[r2SCAN] MgIrIn2 intermetallic [Fm-3m]: crystal density = 10.22 g/cc, energy of cohesion = 3.55 eV atom⁻¹, density of states at the Fermi level = 0.32 per eV per atom
[r2SCAN] ThTaN3 [Pm-3m]: crystal density = 11.42 g/cc, formation energy with respect to competing phases = 227 meV atom⁻¹, energy of cohesion = 7.14 eV atom⁻¹
[r2SCAN] barium actinium niobium oxide Ba5Ac2Nb16O40 [P2/m]: crystal density = 6.25 g/cc, formation energy with respect to competing phases = 41 meV atom⁻¹, energy of cohesion = 6.72 eV atom⁻¹, density of states at the Fermi level = 0.17 per eV per atom
[r2SCAN+rVV10] rubidium bismuth selenide Rb2BiSe6 [R-3]: crystal density = 5.01 g/cc, formation energy with respect to competing phases = 84 meV atom⁻¹, energy of cohesion = 2.87 eV atom⁻¹, density of states at the Fermi level = 0.24 per eV per atom
[PBEsol] Cu2SbSe4 [I-42m]: crystal density = 5.80 g/cc, density of states at the Fermi level = 0.60 per eV per atom
[r2SCAN+rVV10] Lu2Al intermetallic [P63/mmc]: crystal density = 8.80 g/cc, formation energy with respect to competing phases = 7 meV atom⁻¹, energy of cohesion = 4.63 eV atom⁻¹, density of states at the Fermi level = 0.82 per eV per atom
[PBEsol] LiMgGa [P3m1]: crystal density = 3.22 g/cc, density of states at the Fermi level = 0.26 per eV per atom
[r2SCAN+D4] cubic germanium selenide: crystal density = 5.75 g/cc, formation energy with respect to competing phases = 84 meV atom⁻¹; vs experiment: GeSe (Pnma): density 5.6 g/cm³
[r2SCAN+rVV10] RaBaBi intermetallic [P4/nmm]: crystal density = 6.83 g/cc, formation energy with respect to competing phases = 36 meV atom⁻¹, energy of cohesion = 3.09 eV atom⁻¹
[r2SCAN+rVV10] LiS7SiY3 [P63]: crystal density = 3.69 g/cc, energy of cohesion = 5.36 eV atom⁻¹
[r2SCAN] BaRh2B2 [I4/mmm]: crystal density = 6.93 g/cc, formation energy with respect to competing phases = -60 meV atom⁻¹, energy of cohesion = 5.64 eV atom⁻¹, density of states at the Fermi level = 0.22 per eV per atom
[r2SCAN] Sr3Pd2 intermetallic [P4/mbm]: crystal density = 5.25 g/cc, formation energy with respect to competing phases = 41 meV atom⁻¹, energy of cohesion = 3.21 eV atom⁻¹, density of states at the Fermi level = 0.21 per eV per atom
[r2SCAN+rVV10] B2 ScAg [Pm-3m]: crystal density = 6.45 g/cc, formation energy with respect to competing phases = -22 meV atom⁻¹, energy of cohesion = 3.95 eV atom⁻¹, density of states at the Fermi level = 0.67 per eV per atom
[r2SCAN] potassium silver gallium selenide KAg4GaSe4 [P-42m]: crystal density = 4.77 g/cc, formation energy with respect to competing phases = 74 meV atom⁻¹, energy of cohesion = 2.99 eV atom⁻¹
[r2SCAN] PtCdSn intermetallic [Pnma]: crystal density = 11.59 g/cc, formation energy with respect to competing phases = 71 meV atom⁻¹, energy of cohesion = 3.72 eV atom⁻¹, density of states at the Fermi level = 0.25 per eV per atom
[r2SCAN] scheelite-type lutetium orthovanadate [I41/a]: crystal density = 7.09 g/cc, formation energy with respect to competing phases = 21 meV atom⁻¹, energy of cohesion = 6.62 eV atom⁻¹; vs experiment: LuVO4 (zircon type, I41/amd): density 6.23 g/cm³
[r2SCAN] LaZn2In2 intermetallic [I4/mmm]: crystal density = 7.35 g/cc, density of states at the Fermi level = 0.29 per eV per atom
[r2SCAN+rVV10] calcium thiocyanate (Ca(SCN)2) [C2/c]: crystal density = 2.20 g/cc, formation energy with respect to competing phases = 188 meV atom⁻¹, energy of cohesion = 5.30 eV atom⁻¹
[r2SCAN] potassium cobalt phosphide KCo2P2 [I4/mmm]: crystal density = 4.15 g/cc, formation energy with respect to competing phases = -84 meV atom⁻¹, energy of cohesion = 4.00 eV atom⁻¹, density of states at the Fermi level = 0.34 per eV per atom
[r2SCAN] BaSrNF [R3m]: crystal density = 5.14 g/cc, energy of cohesion = 4.39 eV atom⁻¹
[r2SCAN] zirconium indium boride Zr3InB [Pm-3m]: crystal density = 6.56 g/cc, energy of cohesion = 5.64 eV atom⁻¹, density of states at the Fermi level = 0.554 per eV per atom
[r2SCAN] YTc2Si2 [I4/mmm]: crystal density = 6.63 g/cc, energy of cohesion = 5.85 eV atom⁻¹, density of states at the Fermi level = 0.879 per eV per atom
[r2SCAN+rVV10] Al2AsGaS3 [Pmm2]: crystal density = 3.17 g/cc, formation energy with respect to competing phases = 87 meV atom⁻¹, energy of cohesion = 4.20 eV atom⁻¹
[r2SCAN+rVV10] Al3IMgTe4 [P3m1]: crystal density = 4.33 g/cc, formation energy with respect to competing phases = 17 meV atom⁻¹, energy of cohesion = 3.38 eV atom⁻¹
[r2SCAN+rVV10] cesium nonachlorodibismuthate (Cs3Bi2Cl9) [P-3m1]: crystal density = 4.08 g/cc, formation energy with respect to competing phases = -10 meV atom⁻¹, energy of cohesion = 3.17 eV atom⁻¹; vs experiment: Cs3Bi2Cl9 (Pnma): density 3.848 g/cm³ (298 K)
[r2SCAN] FO4SSb [Cc]: crystal density = 3.56 g/cc, formation energy with respect to competing phases = -19 meV atom⁻¹, energy of cohesion = 4.13 eV atom⁻¹
[r2SCAN] Sc4Sn3 [I-43d]: crystal density = 5.32 g/cc, formation energy with respect to competing phases = 13 meV atom⁻¹, energy of cohesion = 4.42 eV atom⁻¹, density of states at the Fermi level = 0.18 per eV per atom
[r2SCAN] CdPo [P42/mnm]: crystal density = 6.58 g/cc, formation energy with respect to competing phases = 45 meV atom⁻¹, energy of cohesion = 1.94 eV atom⁻¹; vs experiment: CdPo (sphalerite, F-43m): density 7.2 g/cm³
[r2SCAN+rVV10] Pt3In2Ga intermetallic [P6/mmm]: crystal density = 12.54 g/cc, formation energy with respect to competing phases = 107 meV atom⁻¹, energy of cohesion = 4.98 eV atom⁻¹, density of states at the Fermi level = 0.21 per eV per atom
[r2SCAN+rVV10] RbAlO2 [I-42d]: crystal density = 3.93 g/cc, formation energy with respect to competing phases = -153 meV atom⁻¹, energy of cohesion = 5.40 eV atom⁻¹
[r2SCAN+rVV10] Ge2S3Zn [P3m1]: crystal density = 4.09 g/cc, energy of cohesion = 3.58 eV atom⁻¹
[PBEsol] Mg4CuTl5 intermetallic [P4/m]: crystal density = 8.47 g/cc, density of states at the Fermi level = 0.40 per eV per atom